RPBE predicts that AlBAsSb (space group R3m, No. 160) (1 GPa) has a density of states within about 0.2 eV of the Fermi energy of 0.337 states/eV per atom.